First-principles data

When a Zn atom (bonded to 4 O at 1.91 to 2.13 Å) in a-InGaZnO4 obtained at a quenching rate of 3 K ps⁻¹ (non-defective cell, melt-quench realization 8) is calculated with r2SCAN with semicore states (remark: such values missed their lab check; a learned potential made the glass), the C_Q (e²qQ/h) of ⁶⁷Zn is -26.8 MHz.
When a Zn atom (bonded to 4 O at 1.97 to 2.05 Å) in non-crystalline In–Ga–Zn oxide with [In]:[Ga]:[Zn] = 3:1:2 (non-defective cell, melt-quench realization 2) is calculated with LAK on r2SCAN geometries (remark: such values missed their lab check; a learned potential made the glass), the C_Q (e²qQ/h) of ⁶⁷Zn is 16.7 MHz.
When a Zn atom (bonded to 4 O at 1.92 to 1.97 Å) in non-crystalline In–Ga–Zn oxide with [In]:[Ga]:[Zn] = 1:1:4 (non-defective cell, melt-quench realization 1) is calculated with r2SCAN meta-GGA (remark: such values missed their lab check; a learned potential made the glass), the C_Q (e²qQ/h) of ⁶⁷Zn is 15.0 MHz and the electric field gradient asymmetry parameter is 0.37.
When a Zn atom (bonded to 4 O; 2.30 Å from the defect) at interstitial H (charge -1; as H on metal; nearest metals In at 1.8 Å, Zn at 2.3 Å, In at 2.8 Å, Zn at 3.0 Å and Zn at 3.1 Å) in non-crystalline In–Ga–Zn oxide with [In]:[Ga]:[Zn] = 4:2:3 is calculated with LAK on r2SCAN geometries (remark: such values missed their lab check; a learned potential made the glass; usually not the lowest form at this charge), the C_Q (e²qQ/h) of ⁶⁷Zn is -32.8 MHz.
We ran r2SCAN meta-GGA on a Zn atom (bonded to 4 O; 3.38 Å from the defect) at interstitial H (charge -1; as H on metal; nearest metals Ga at 1.6 Å, Ga at 2.5 Å, Zn at 2.8 Å, Zn at 2.9 Å and Zn at 3.4 Å) in non-crystalline In–Ga–Zn oxide with [In]:[Ga]:[Zn] = 1:3:2 (remark: such values missed their lab check; a learned potential made the glass; usually not the lowest form at this charge; includes a lasting rearrangement of the glass) and found that its C_Q (e²qQ/h) of ⁶⁷Zn is -18.2 MHz and its electric field gradient asymmetry parameter is 0.88.
We ran r2SCAN meta-GGA on a Zn atom (bonded to 3 O and 1 H; to 4 O without the defect; 1.75 Å from the defect) at an O vacancy holding one H (charge +1; as H on metal; the missing O was bonded to 4 Zn; nearest metals Zn at 1.8 Å, Zn at 2.0 Å, Zn at 2.5 Å, Zn at 3.0 Å and Ga at 3.0 Å) in a-Ga-Zn-O (cation ratio Ga:Zn = 1:2) (remark: such values missed their lab check; a learned potential made the glass) and found that its C_Q (e²qQ/h) of ⁶⁷Zn is 5.8 MHz and its electric field gradient asymmetry parameter is 0.41.
We ran HSE06 on r2SCAN geometries on a Zn atom (bonded to 4 O at 1.91 to 2.06 Å) (the lower in coupling of 2 such) in amorphous In-Zn oxide (In:Zn = 1:3) (defect-free, quenched sample 4) (remark: such values missed their lab check; a learned potential made the glass) and found that its C_Q (e²qQ/h) of ⁶⁷Zn is -17.3 MHz.
We ran LAK on r2SCAN geometries on a Zn atom (bonded to 4 O; 3.79 Å from the defect) at an O vacancy (charge 0; the missing O was bonded to 2 Ga and 1 Zn; nearest metals Ga at 1.6 Å, Ga at 1.6 Å, Zn at 2.4 Å, Zn at 3.2 Å and Zn at 3.6 Å) in non-crystalline In–Ga–Zn oxide with [In]:[Ga]:[Zn] = 1:1:2 (remark: such values missed their lab check; a learned potential made the glass) and found that its C_Q (e²qQ/h) of ⁶⁷Zn is 14.1 MHz.